Calculated properties

ordered CuIn₀.₅Ga₀.₅TeSe (C2), F substitutional on Se (FSe)
functional: HSE06
(+/-) level relative to the valence band maximum: 0.73 eV
(+/-) level's depth below the conduction band minimum: 0.24 eV

TlAlGeS₃ (P2₁/m), Ga substitutional on Ge (GaGe)
functional: HSE06
remark: further charges may be stable
(+/-) level relative to the valence band maximum: 0.42 eV
(+/-) level's depth below the conduction band minimum: 0.69 eV

Cu2HfTe2Se (C2/m), Cu on Hf's site
functional: HSE06
(2-/3-) level relative to the valence band maximum: 0.67 eV
(2-/3-) level's depth below the conduction band minimum: 0.22 eV

BiCuOSe (P4/nmm), Ni substitutional on Cu (NiCu)
functional: HSE06
(+/0) level relative to the valence band maximum: 0.76 eV
(+/0) level's depth below the conduction band minimum: 0.37 eV

Cu6Hg3As4S12 (R3), Se on As's site, site 9b at 0.17 0.12 0.99
functional: HSE06
(+/0) level relative to the valence band maximum: 0.41 eV
(+/0) level's depth below the conduction band minimum: 0.84 eV
(0/-) level relative to the valence band maximum: 0.59 eV
(0/-) level's depth below the conduction band minimum: 0.66 eV
(-/3-) level relative to the valence band maximum: 1.16 eV
(-/3-) level's depth below the conduction band minimum: 0.09 eV

SrZr₄(AsO₄)₆ (R3̄), Nb substitutional on Zr (NbZr), site 6c at 0 0 0.36
functional: r2SCAN with HSE06 band edges
(+/-) level relative to the valence band maximum: 4.00 eV
(+/-) level's depth below the conduction band minimum: 2.41 eV
(-/3-) level relative to the valence band maximum: 4.80 eV
(-/3-) level's depth below the conduction band minimum: 1.60 eV

BaLa₂O₄ (Fd3̄m), Ba-on-La antisite (BaLa)
functional: r2SCAN with HSE06 band edges
remark: further charges may be stable
(0/-) level relative to the valence band maximum: 0.82 eV
(0/-) level's depth below the conduction band minimum: 4.01 eV

Sm3Au3Bi4 (I-43d), Sm on Au's site
functional: HSE06
remark: 4f levels left out
(2+/+) level relative to the valence band maximum: 0.27 eV
(2+/+) level's depth below the conduction band minimum: 0.50 eV
(+/0) level relative to the valence band maximum: 0.65 eV
(+/0) level's depth below the conduction band minimum: 0.12 eV

Pt₂SnS₆ (C2/m), interstitial Pt (Ptᵢ)
functional: HSE06
remark: further charges may be stable
(2+/+) level relative to the valence band maximum: 1.13 eV
(2+/+) level's depth below the conduction band minimum: 0.79 eV

Ca₂ZnN₂ (I4/mmm), N-on-Zn antisite (NZn)
functional: r2SCAN with HSE06 band edges
remark: further charges may be stable
(3+/+) level relative to the valence band maximum: 0.42 eV

Ga4TiO8 (C2/m), interstitial Ti
functional: r2SCAN with HSE06 band edges
remark: further charges may be stable
(4+/3+) level relative to the valence band maximum: 2.45 eV
(4+/3+) level's depth below the conduction band minimum: 1.81 eV
(3+/2+) level relative to the valence band maximum: 3.18 eV
(3+/2+) level's depth below the conduction band minimum: 1.08 eV

ordered Ga₀.₂₅Al₀.₇₅N (Cm), interstitial N (Nᵢ)
functional: r2SCAN with HSE06 band edges
(3+/2+) level relative to the valence band maximum: 0.26 eV

rhombohedral LaAlO₃, Al-on-La antisite (AlLa)
functional: DD-RSH-CAM
(0/2-) level relative to the valence band maximum: 5.68 eV
(0/2-) level's depth below the conduction band minimum: 0.78 eV

KCuS (Pnma), Mn substitutional on Cu (MnCu)
functional: r2SCAN+rVV10 with HSE06 band edges
(+/0) level relative to the valence band maximum: 1.21 eV
(+/0) level's depth below the conduction band minimum: 1.73 eV

rhombohedral DyOF, Dy vacancy (VDy)
functional: HSE06
remark: 4f levels left out
(3+/+) level relative to the valence band maximum: 0.78 eV

TlDySe2 (R-3m), interstitial Se
functional: HSE06
remark: further charges may be stable; 4f levels left out
(0/2-) level relative to the valence band maximum: 0.78 eV
(0/2-) level's depth below the conduction band minimum: 0.92 eV